Computed values

hydrogen-terminated silicon (110) with one Si-H bond per top-layer atom, etch step (*Si)(*SiH)2SiF + HCl(g) → (*SiH)2SiClF + *SiH (HCl breaking the Si-Si back bond), A$_{cell}$ = 1.25 nm² by transition-state theory on HSE06-D3(BJ)//r2SCAN+rVV10 with a ωB97M-V cluster correction (remark: r2SCAN+rVV10 missed its lab check on barriers) → log10 of the forward rate per vacant site (s⁻¹) from the gas at a reactant partial pressure of 1 Torr and 25 °C -32.0, log10 of the forward rate per vacant site (s⁻¹) from the gas at a reactant partial pressure of 1 Torr and 250 °C -17.0, log10 of the forward rate per vacant site (s⁻¹) from the gas at a reactant partial pressure of 1 Torr and 600 °C -8.9, decadic logarithm of the barrier-crossing rate constant in s⁻¹ from the adsorbed state at 25 °C -26.3, decadic logarithm of the barrier-crossing rate constant in s⁻¹ from the adsorbed state at 250 °C -10.0
amorphous In-Ga-Zn oxide (In:Ga:Zn = 1:3:2), Ga atom (with a share of the trapped electrons; neighbours O at 1.84, 1.88 and 1.92 Å; nearest metal In at 2.65 Å; 4.57 Å from the defect) at interstitial H (charge -1; as a hydroxyl; nearest metals Ga at 2.4 Å, Zn at 2.5 Å, Zn at 2.5 Å, Zn at 2.7 Å and Ga at 2.7 Å) by DFT-r2SCAN (remark: a learned potential made the glass; metals trap two of the electrons, and in HSE06 such forms are almost never as stable as charge +1; includes a lasting rearrangement of the glass) → n$_{s}$(defect) − n$_{s}$(no defect) within the same atom's sphere 0.10
a-InGaZnO (In:Ga:Zn = 2:2:1), O atom (bonded to 2 In and 1 Zn at 1.89 to 2.12 Å), non-defective cell, melt-quench realization 3 by HSE06 on r2SCAN geometries (remark: such values missed their lab check; a learned potential made the glass) → nuclear quadrupole coupling constant C_Q of ¹⁷O 5.20 MHz
surface reaction CCHC(ads) → CHC(ads) + C(ads) on the Si/Ti-terminated (131) face of C54-TiSi$_{2}$ (lattice parameters a < b < c) by optB88-vdW//rev-vdW-DF2 (remark: the same calculation in rev-vdW-DF2 missed its lab check; the barrier may be too low, as DFT didn't follow the whole path) → E$_{a}$ from the adsorbed reactant 1.47 eV
Σ9 (114)[1-10] symmetric tilt grain boundary in diamond-cubic Ge by DFT-HSE06 (remark: from thin grains and few k-points, so it can be tenths of an eV off; a lower structure may exist; may depend on the cell's size; the boundary is a wide layer) → calculated energy gap 1.20 eV, highest occupied level minus bulk valence band maximum -0.36 eV, lowest unoccupied level minus the bulk CBM 0.14 eV
a-InGaZnO (In:Ga:Zn = 4:1:1), In atom (bonded to 5 O; to 4 O without the defect; 3.37 Å from the defect) at interstitial H (charge -1; as a hydroxyl; nearest metals In at 2.4 Å, Zn at 2.5 Å, In at 2.5 Å, In at 2.8 Å and In at 2.9 Å) by DFT-r2SCAN (remark: such values missed their lab check, which had only other elements; a learned potential made the glass; metals trap two of the electrons, and in HSE06 such forms are almost never as stable as charge +1; includes a lasting rearrangement of the glass) → ¹¹⁵In NQCC (C_Q) 134 MHz, electric-field-gradient (EFG) asymmetry η 0.69
zinc blende CSi, carbon interstitial (C$_{\mathrm{i}}$), 3C polytype, charge +1, spin 1/2, about D2 symmetry by r2SCAN on HSE06 geometries → net unpaired spin on all carbon atoms combined 0.84 electrons, net unpaired spin on all silicon atoms combined 0.16 electrons
reaction ZrF$_{2}$Cl$_{2}$(g) → ZrFCl$_{2}$(g) + F(g) by CCSD(T)//ωB97X-D3(BJ) (remark: not checked against measurements) → dissociation energy at 0 K 6.59 eV
corundum (Al$_{2}$O$_{3}$), vacancy–scandium defect pair (V$_{\mathrm{Al}}$–Sc$_{\mathrm{Al}}$), in the energetically most favorable arrangement on its migration route by DFT-r2SCAN (remark: a rival form or path lies close; not checked against measurements) → minimum principal component of the elastic dipole tensor, charge state -3, Fermi level at the valence band maximum (positive for expansion) 2.6 eV, elastic dipole tensor, middle principal component, q = -3, E$_{F}$ at VBM, positive if the defect expands the lattice 32.0 eV, P$_{1}$ in the -3 charge state for E$_{F}$ = E$_{v}$ (elastic dipole principal values ordered P$_{1}$ ≥ P$_{2}$ ≥ P$_{3}$, positive for dilatation of the crystal) 32.0 eV
dissociation of adsorbed CCCHO into adsorbed CCCO and H on Rh(211) by harmonic transition-state theory on rev-vdW-DF2 (remark: this method missed its lab check on barriers) → log10 of the rate constant of the forward reaction in s⁻¹ at 200 °C 9.6, log10 of the rate constant of the forward reaction in s⁻¹ at 300 °C 10.3, log10 of the rate constant of the forward reaction in s⁻¹ at 400 °C 10.7, log₁₀(k_−1/s⁻¹), reverse step, per site with θ = 1 for each reacting adsorbate, T = 300 °C 5.2
layer of (001)-oriented m-HfO$_{2}$ with an amorphous SiO$_{2}$ underlayer, O vacancy (charge -2; 1.8 Å into the monoclinic HfO2 from the interface; nearest its centre are Hf at 1.9 Å, Hf at 2.0 Å and Hf at 2.1 Å) in a stack by PBEsol on HSE06 geometries (remark: atoms' shifts narrowly missed their lab check; one small model of the interface) → change in initial-state Hf 4f binding energy caused by the defect at one atom 1.9 Å from its centre -0.37 eV, change in initial-state Hf 4f binding energy caused by the defect at one atom 2.0 Å from its centre -0.53 eV, change in initial-state Hf 4f binding energy caused by the defect at one atom 2.1 Å from its centre -0.76 eV, change in initial-state O 1s binding energy caused by the defect at one atom 2.3 Å from its centre -0.12 eV, change in initial-state O 1s binding energy caused by the defect at one atom 2.6 Å from its centre -0.34 eV, change in initial-state O 1s binding energy caused by the defect at one atom 2.7 Å from its centre 0.05 eV
star-C4 adsorbed on Al-terminated RuAl(100), star-C4: three bare carbon atoms around a fourth by optB88-vdW//rev-vdW-DF2 (remark: the same calculation in rev-vdW-DF2 missed its lab check; some starts fell apart, so it may be short-lived) → formation energy relative to CH$_{4}$(g) and H$_{2}$(g) 10.07 eV
Al on Hf's site in a stack of amorphous HfO2 and amorphous SiO2 between TiN(001) electrodes with 1.7 more O per nm², 11.1 Å from the electrode's outer plane at interface 1 (with the amorphous HfO2) and 1.1 Å from the boundary between the oxides, in the amorphous HfO2, at a site bonded to 6 O, 8.6×10¹³ per cm² by DFT-HSE06 (remark: one site in one model; includes a wider rearrangement of the stack; a lone defect's would differ; a hybrid's energy for a metal is a doubtful reference; not checked against measurements) → defect formation energy with E$_{F}$ at the electrode's Fermi level, referenced to bulk fcc Al and hcp Hf 0.40 eV
Ba$_{2}$Mg$_{17}$ (No. 166), at the r2SCAN equilibrium geometry by PBEsol + Boltzmann transport with a constant mean free path (remark: the same calculation in r2SCAN missed its lab check) → weak-field ordinary Hall coefficient at 295 K with the magnetic field along the a axis 3.84 ×10⁻¹⁰ m³/C, R$_{H}$ (ordinary, B → 0, B ∥ c, T = 295 K, negative if electron-like) 5.45 ×10⁻¹⁰ m³/C, orientationally averaged weak-field ordinary Hall coefficient at 295 K 4.38 ×10⁻¹⁰ m³/C
electron-induced dipolar dissociation of gaseous OsBr$_{3}$ into Br⁻ and OsBr$_{2}$⁺ by r2SCAN-D4//ωB97X-D3(BJ) (remark: not checked against measurements) → minimum energy thermochemically required for the reaction at 0 K 8.37 eV
Ni in place of one Co atom 0.9 Å below the Co/Si-terminated CoSi(100) surface by BEEF-vdW on rescaled rev-vdW-DF2 geometries (remark: the same calculation in rev-vdW-DF2 missed its lab check on pure metals; the clean slab may be magnetic) → substitution energy (Ni taken from ferromagnetic solid Ni, Co returned to ferromagnetic solid Co) 0.00 eV
V_O near the SiO$_{2}$/4H-SiC(11-20) interface, z = 2.0 Å into a-SiO$_{2}$ (z = 0 at interface 1), bonding neighbors: 2 Si by DFT-HSE06 (remark: one site in one model; a metastable level; this method missed its lab check; includes rebonding) → Franck–Condon level for +2 → +1 above the valence band top of 4H-SiC 2.52 eV, E(q = +1, geometry of q = +2) − E(q = +1, relaxed geometry) 2.46 eV, ΔQ = (Σ m$_{i}$ ΔR_i²)^½ between charge states +2 and +1 11.3 amu^½ Å
fourth transition state in the aqueous cleavage of the Si-Si bond of Si(OH)3-SiH3 (a cluster model of silicon) by water, 2 further explicit waters, in pure water, associative path; at this point: H transfer by B3LYP-D4/C-PCM → length of the Si–Si bond to the leaving group 4.120 Å, imaginary frequency magnitude 849 cm⁻¹
GaN, interstitial phosphorus (P$_{\mathrm{i}}$) by DFT-r2SCAN (remark: the guest may have taken a host atom's site) → distance between P and its nearest neighbor N in the +5 charge state 1.67 Å
Ga vacancy near the interface of Al2O3 on GaN(0001), 4.2 Å into GaN from interface 2, N-polarity (000-1) face of GaN touching Al$_{2}$O$_{3}$, 4 bonds to N by DFT-HSE06 (remark: one site in one model; a metastable level; a broken-symmetry spin state; this method missed its lab check) → defect transition level (+1/0) above E$_{V}$ of GaN 0.72 eV, (+1/0) charge transition level below the CBM of GaN 2.49 eV, E$_{t}$ − E$_{v}$ (+1/0), a-Al$_{2}$O$_{3}$ 2.20 eV, conduction band minimum of amorphous Al$_{2}$O$_{3}$ minus the (+1/0) charge transition level 3.24 eV
underdense amorphous InGaZnO$_{4}$ of density 5.24 g/cm³, In atom (bonded to 5 O at 2.05 to 2.20 Å) (the higher in coupling of 2 such), non-defective cell, melt-quench realization 1 by HSE06 on r2SCAN geometries (remark: such values missed their lab check, which had only other elements; a learned potential made the glass) → ¹¹⁵In NQCC (C_Q) 174 MHz
one I atom filling a single Sc vacancy 0.2 Å beneath the Al/Sc-terminated (111) facet of Al$_{3}$Sc, off-site relaxation of I by r2SCAN+rVV10 on rescaled rev-vdW-DF2 geometries (remark: the same calculation in rev-vdW-DF2 missed its lab check on pure metals) → substitutional formation energy E$_{f}$ (μ_I from gaseous HI minus 1/2 H$_{2}$, μ_Sc from bulk solid Sc) 0.68 eV, E$_{seg}$ (vs. equivalent site 4.9 Å deep, negative when this site is preferred) -5.18 eV
gaseous CHFCl, name: chlorofluoromethyl radical by PBE0-D3(BJ)//ωB97X-D3(BJ) → adiabatic ionization energy (AIE) 8.50 eV
gas-phase dissociation EtNH2 → CH2NH2 + CH3, parent molecule: ethylamine by r2SCAN-D4//ωB97X-D3(BJ) (remark: not checked against measurements) → dissociation energy at 0 K 3.12 eV